Computed values

PBEsol gives MoW2S9 (space group Cmmm, #65) a density of states within about 0.4 eV of the Fermi energy of 0.584 states/eV per atom, a G_VRH of 40.05 GPa and an isotropic Young's modulus in the Voigt–Reuss–Hill (VRH) scheme of 102.1 GPa. PBEsol gives Sn2Ge3Si3 (space group Cm, #8) a density of states within about 0.4 eV of the Fermi energy of 0.068 states/eV per atom.